{"compound": "wurtzite AlN in which Hf replaces 4.17% of the cations and C replaces 4.17% of the anions", "system": "fully relaxed, single Al46Hf2C2N46 SQS, single domain", "method": "r2SCAN meta-GGA", "remark": "the same calculation in r2SCAN+rVV10 missed its lab check", "33 component of the piezoelectric strain tensor d [pm/V]": 7.1, "31 component of the piezoelectric strain tensor d [pm/V]": -2.7, "15 component of the piezoelectric strain tensor d [pm/V]": -2.1, "d33,f (clamped film, along c) [pm/V]": 5.45}
{"compound": "wurtzite-type AlN with boron substituted on 12.5% and gadolinium on 12.5% of the cation sites", "system": "fully relaxed, single Al36B6Gd6N48 SQS, single domain", "method": "r2SCAN meta-GGA", "remark": "the same calculation in r2SCAN+rVV10 missed its lab check", "33 component of the piezoelectric strain tensor d [pm/V]": 8.4, "31 component of the piezoelectric strain tensor d [pm/V]": -3.8, "15 component of the piezoelectric strain tensor d [pm/V]": -5.1, "d33,f (clamped film, along c) [pm/V]": 5.30}
{"compound": "wurtzite AlN:Sc with 33.3% cation substitution and Sc columns running along the c axis", "system": "variable-cell relaxation to zero stress, Al32Sc16N48 supercell, single-domain state", "method": "HSE06 hybrid DFT", "33 component of the piezoelectric strain tensor d [pm/V]": 18.8, "31 component of the piezoelectric strain tensor d [pm/V]": -6.9, "15 component of the piezoelectric strain tensor d [pm/V]": -2.4, "d33,f (clamped film, along c) [pm/V]": 10.74}
{"compound": "wurtzite-type ZnO with lithium substituted on 8.33% and aluminum on 8.33% of the cation sites", "system": "fully relaxed, single Zn40Li4Al4O48 SQS, single domain", "method": "r2SCAN meta-GGA", "remark": "the same calculation in r2SCAN+rVV10 missed its lab check", "33 component of the piezoelectric strain tensor d [pm/V]": 12.0, "31 component of the piezoelectric strain tensor d [pm/V]": -5.8, "15 component of the piezoelectric strain tensor d [pm/V]": -11.8, "d33,f (clamped film, along c) [pm/V]": 6.16}
{"compound": "wurtzite GaN with Zn on 6.25% of the cation sites and compensating vacancies on 2.08% of the N sites", "system": "stress-free, one quasi-random Ga45Zn3N47 cell, single domain", "method": "DFT (PBEsol)", "remark": "the same calculation in r2SCAN+rVV10 missed its lab check", "33 component of the piezoelectric strain tensor d [pm/V]": 3.0, "31 component of the piezoelectric strain tensor d [pm/V]": -1.5, "15 component of the piezoelectric strain tensor d [pm/V]": -3.5, "d33,f (clamped film, along c) [pm/V]": 2.22}
{"compound": "Hf0.25Zr0.75O2 (Pca2₁) doped with Ce at 6.25% of the cation sublattice", "system": "zero stress, single Zr23Hf7Ce2O64 SQS, single domain, axis 1 ∥ long axis, axis 3 ∥ P (fluorite reference)", "method": "HSE06 hybrid DFT", "remark": "not checked against measurements", "33 component of the piezoelectric strain tensor d [pm/V]": -1.8, "31 component of the piezoelectric strain tensor d [pm/V]": -4.2, "32 component of the piezoelectric strain tensor d [pm/V]": -2.3, "15 component of the piezoelectric strain tensor d [pm/V]": -3.7, "24 component of the piezoelectric strain tensor d [pm/V]": 6.9, "d33,f (clamped film, along c) [pm/V]": -3.69}
{"compound": "wurtzite AlN with Zn on 4.17% of the cation sites and Si on 4.17% of the cation sites", "system": "stress-free, one quasi-random Al44Zn2Si2N48 cell, single domain", "method": "r2SCAN meta-GGA", "remark": "the same calculation in r2SCAN+rVV10 missed its lab check", "33 component of the piezoelectric strain tensor d [pm/V]": 4.7, "31 component of the piezoelectric strain tensor d [pm/V]": -2.0, "15 component of the piezoelectric strain tensor d [pm/V]": -2.5, "d33,f (clamped film, along c) [pm/V]": 3.63}
{"compound": "wurtzite ZnO with Ca on 8.33% of the cation sites", "system": "stress-free, one quasi-random Zn44Ca4O48 cell, single domain", "method": "r2SCAN+rVV10", "remark": "this method missed its lab check", "33 component of the piezoelectric strain tensor d [pm/V]": 18.8, "31 component of the piezoelectric strain tensor d [pm/V]": -8.6, "15 component of the piezoelectric strain tensor d [pm/V]": -14.0, "d33,f (clamped film, along c) [pm/V]": 8.12}